First-principles data

When the band of the scissor of NH2 bonded to Hf (one mode per cell) at the reacting site after the step O-HfCl3* + NH3 → O-HfCl2(NH2)* + HCl (earlier: HfCl4 binds at O-H and loses Cl as HCl) on low-cristobalite SiO2(101) (single-silanol coverage: 4.9 nm⁻²) (1.6 nm² cell) is calculated with r²SCAN+rVV10 (remark: not checked against measurements; the product may have lower forms), the IR intensity per cell with the field normal to the surface is 7.3 km/mol. We ran PBEsol on the band of the antisymmetric Si-H stretch of SiH3 bonded to Ge (one mode per cell) at the reacting site after the step SiH4(g) → SiH3* + H* (at two bonded surface atoms (bare Ge and bare Ge)) on otherwise H-terminated Si(110) (1.3 nm² cell) (remark: not checked against measurements; the product may have lower forms) and found that its IR intensity per cell with the field normal to the surface is 0.1 km/mol.